formula  space group  case  functional  remark  result
CdSr2AsSb  Cmc21  (010) biaxial strain, ε = +1%  HSE06  -  V/N 32.0 A^3/atom
Mg2Hg4SeS5  Cm  -  HSE06  -  ρ_calc 5.948 g/cm^3; ⟨dNN⟩ 2.498 Å; unit-cell edge length a 7.192 Å; b lattice parameter 12.44 Å; unit-cell edge length c 7.192 Å; conventional-cell β 109.0 deg
TiSiO4  I-4  -  PBEsol  doubtful  electron band mass 3.52 m_e
ordered BaAgI0.5Br2.5  Cm  -  PET-OMat-S (machine-learned potential)  -  E_form -1.53 eV atom⁻¹